compound & symmetry & theory & result & experimental value \\
\hline
LuAG (Al5Lu3O12) & - & DFT-r2SCAN & density 6.72 g/cm³; energy above competing phases -22 meV/atom; cohesive energy 6.81 eV/atom & density 6.7 g/cm³ (garnet) \\
ordered Hf0.5Zr1.5N & P-3m1 & DFT-r2SCAN & density 8.24 g/cm³; energy above competing phases 30 meV/atom; cohesive energy 6.86 eV/atom; states at Fermi level 0.68 per eV per atom & - \\
Ga2CoHf6 & P-62m & DFT-r2SCAN & density 12.28 g/cm³; energy above competing phases 11 meV/atom; cohesive energy 5.79 eV/atom & - \\
Co2Al9 & P21/c & DFT-r2SCAN & density 3.71 g/cm³; energy above competing phases -17 meV/atom; cohesive energy 4.08 eV/atom; states at Fermi level 0.23 per eV per atom & density 3.67 g/cm³ (monoclinic), cohesive energy 3.88 eV per atom (monoclinic, derived from measured formation enthalpy and elemental cohesive energies) \\
Sc3PtCu2 & P-3m1 & DFT-PBEsol & density 7.53 g/cm³; energy above competing phases 1 meV/atom; states at Fermi level 0.64 per eV per atom & - \\
Y4N3 & R-3m & vdW-DF-cx & density 5.56 g/cm³; energy above competing phases 5 meV/atom; states at Fermi level 0.20 per eV per atom & - \\
wurtzite-stannite HgCu2SiSe4 & - & DFT-r2SCAN & density 6.19 g/cm³; energy above competing phases -3 meV/atom; cohesive energy 3.23 eV/atom & density 6.248 g/cm³ (wurtz-stannite, 300 K, X-ray) \\
CuPtSbS3 & P212121 & r²SCAN+rVV10 & density 6.82 g/cm³; energy above competing phases -14 meV/atom; cohesive energy 4.14 eV/atom & - \\
GaDy3S6 & Cmc2_1 & HSE06+D3 & density 5.73 g/cm³; energy above competing phases 11 meV/atom & density 5.58 g/cm³ (orthorhombic, X-ray density) \\
OsSbTe & P2_1/c & r²SCAN+rVV10 & density 10.94 g/cm³; energy above competing phases -12 meV/atom; cohesive energy 4.77 eV/atom & density 10.96 g/cm³ (arsenopyrite type, 298 K, X-ray density) \\
Nb2In4C5 & R-3m & DFT-r2SCAN & density 7.27 g/cm³; energy above competing phases 824 meV/atom; cohesive energy 4.91 eV/atom; states at Fermi level 0.25 per eV per atom & - \\
Ag2Ba3 & R-3 & r²SCAN+rVV10 & density 5.24 g/cm³; energy above competing phases 5 meV/atom; cohesive energy 2.79 eV/atom; states at Fermi level 0.97 per eV per atom & - \\
Mn3TeO6 & R-3 & r²SCAN+U & density 5.28 g/cm³; energy above competing phases 9 meV/atom & density 5.31 g/cm³ (Mg3TeO6 type, X-ray density) \\
orthorhombic PdGe & - & r²SCAN+rVV10 & density 9.33 g/cm³; energy above competing phases -31 meV/atom; cohesive energy 4.69 eV/atom; states at Fermi level 0.25 per eV per atom & - \\
FeMn & Pm-3m & DFT-r2SCAN & density 7.26 g/cm³; energy above competing phases 133 meV/atom; cohesive energy 3.81 eV/atom; states at Fermi level 0.52 per eV per atom & - \\
Sc5SbTe4 & R-3m & r²SCAN+rVV10 & density 5.60 g/cm³; energy above competing phases -1 meV/atom; cohesive energy 4.70 eV/atom; states at Fermi level 0.60 per eV per atom & - \\
PrZn2Ga2 & I4/mmm & DFT-r2SCAN & density 7.20 g/cm³; energy above competing phases -37 meV/atom; states at Fermi level 0.25 per eV per atom & - \\
In3Na2Ge & P3m1 & DFT-r2SCAN & density 5.12 g/cm³; energy above competing phases 29 meV/atom; cohesive energy 2.41 eV/atom; states at Fermi level 0.28 per eV per atom & - \\
Na2MgSnS4 & I-4 & DFT-r2SCAN & density 2.57 g/cm³; energy above competing phases 31 meV/atom; cohesive energy 3.53 eV/atom & - \\
PdBaGe & P2_13 & DFT-r2SCAN & density 6.66 g/cm³; energy above competing phases -102 meV/atom; cohesive energy 4.16 eV/atom; states at Fermi level 0.22 per eV per atom & - \\
rutile TaO2 & P4_2/mnm & DFT-r2SCAN & density 10.06 g/cm³; energy above competing phases 84 meV/atom; cohesive energy 7.35 eV/atom; states at Fermi level 0.37 per eV per atom & density 10 g/cm³ (tetragonal, 298 K) \\
SrMgMnP2O8 & P-1 & r²SCAN+U & density 3.77 g/cm³; energy above competing phases 15 meV/atom & - \\
NaCl-type BiSc & - & DFT-PBEsol & density 8.05 g/cm³; states at Fermi level 0.20 per eV per atom & - \\
Hg2La & P6/mmm & vdW-DF-cx & density 11.86 g/cm³; energy above competing phases -31 meV/atom; states at Fermi level 0.71 per eV per atom & - \\
Ga7Li2 & R3m & DFT-r2SCAN & density 4.91 g/cm³; energy above competing phases -27 meV/atom; cohesive energy 2.79 eV/atom & - \\
ScYB4 & P6/mmm & DFT-r2SCAN & density 4.43 g/cm³; energy above competing phases 14 meV/atom; cohesive energy 6.24 eV/atom; states at Fermi level 0.29 per eV per atom & - \\
Al2Ta & Immm & DFT-r2SCAN & density 8.01 g/cm³; energy above competing phases 226 meV/atom; cohesive energy 5.18 eV/atom; states at Fermi level 0.62 per eV per atom & - \\
Pd2Y3Si3 & Cmcm & DFT-r2SCAN & density 5.96 g/cm³; energy above competing phases 3 meV/atom; cohesive energy 5.34 eV/atom; states at Fermi level 0.30 per eV per atom & - \\
Co5SiB2 & I4/mcm & DFT-PBEsol & density 7.91 g/cm³; energy above competing phases 37 meV/atom; states at Fermi level 0.95 per eV per atom & - \\
ScPtZn & Cmcm & DFT-r2SCAN & density 9.89 g/cm³; energy above competing phases -71 meV/atom; cohesive energy 4.74 eV/atom; states at Fermi level 0.45 per eV per atom & - \\
BiPdS & P213 & DFT-r2SCAN & density 9.03 g/cm³; energy above competing phases -5 meV/atom; cohesive energy 3.51 eV/atom; states at Fermi level 0.34 per eV per atom & - \\
Ca3Ni3Al & Cmcm & DFT-r2SCAN & density 3.82 g/cm³; energy above competing phases 41 meV/atom; cohesive energy 3.63 eV/atom; states at Fermi level 0.51 per eV per atom & - \\